When the step along [011] on the (100) surface of Co (space group Fm-3m) (unreconstructed, one layer high, from the vicinal (5 -1 1) surface with terraces 6.1 Å wide) is calculated with r2SCAN+rVV10 on rescaled PBEsol geometries (remark: this method missed its lab check), the ledge formation energy per edge repeat unit is 353 meV and the ledge energy per unit length is 142.4 meV/Å.